First-principles data

formula, space group, theory, E_f [eV/atom]
Ba2MgSr, P4/mmm, r²SCAN, 0.0